First-principles data

rhombohedral Zn2V3MnO8 (R-3m), -1.5% biaxial strain in the (0001) plane by HSE → largest spin moment on one atom 4.017 μB
rhombohedral HgCdSTe (R3m), +2% biaxial strain in the (0001) plane, other dimensions held by M08-SO → calculated smallest direct gap 1.590 eV